ωB97M-V//ωB97X-D3(BJ) gives gaseous WCl5(NHMe2) (name: pentachloro(dimethylamine)tungsten) a W 5d share of the extra electron's orbital in the relaxed anion of 68 %, a Cl 3p share of the extra electron's orbital in the relaxed anion of 28 % and a root-mean-square radius of the extra electron's orbital in the relaxed anion of 1.7 Å.

ωB97M-V//ωB97X-D3(BJ) gives gaseous WF5(NHtBu) (name: (tert-butylamido)pentafluorotungsten) a W 5d share of the extra electron's orbital in the relaxed anion of 70 %, a F 2p share of the extra electron's orbital in the relaxed anion of 21 %, a share of the extra electron's orbital in the relaxed anion that lies outside the free atoms' occupied shells of 6 % and a root-mean-square radius of the extra electron's orbital in the relaxed anion of 1.4 Å.

ωB97M-V//ωB97X-D3(BJ) gives gaseous W(CF3)Cl5 (name: pentachloro(trifluoromethyl)tungsten) a W 5d share of the extra electron's orbital in the relaxed anion of 66 %, a Cl 3p share of the extra electron's orbital in the relaxed anion of 31 % and a root-mean-square radius of the extra electron's orbital in the relaxed anion of 1.7 Å.

ωB97M-V//ωB97X-D3(BJ) predicts that gaseous WS (name: tungsten monosulfide) (remark: a ground state's spin is unsure) has a W 5d share of the extra electron's orbital in the relaxed anion of 58 %, a S 3p share of the extra electron's orbital in the relaxed anion of 30 %, a share of the extra electron's orbital in the relaxed anion that lies outside the free atoms' occupied shells of 12 % and a root-mean-square radius of the extra electron's orbital in the relaxed anion of 1.9 Å.

ωB97M-V//ωB97X-D3(BJ) gives gaseous WCp(NO) (name: (cyclopentadienyl)(nitrosyl)tungsten) a W 5d share of the extra electron's orbital in the relaxed anion of 30 %, a O 2p share of the extra electron's orbital in the relaxed anion of 22 %, a W 6s share of the extra electron's orbital in the relaxed anion of 18 %, a N 2p share of the extra electron's orbital in the relaxed anion of 12 %, a C 2p share of the extra electron's orbital in the relaxed anion of 10 % and a share of the extra electron's orbital in the relaxed anion that lies outside the free atoms' occupied shells of 8 %.

ωB97M-V//ωB97X-D3(BJ) predicts that gaseous WO2Me2 (name: dimethyldioxotungsten) has a W 5d share of the extra electron's orbital in the relaxed anion of 70 %, a O 2p share of the extra electron's orbital in the relaxed anion of 11 %, a H 1s share of the extra electron's orbital in the relaxed anion of 6 %, a W 6s share of the extra electron's orbital in the relaxed anion of 5 % and a root-mean-square radius of the extra electron's orbital in the relaxed anion of 1.6 Å.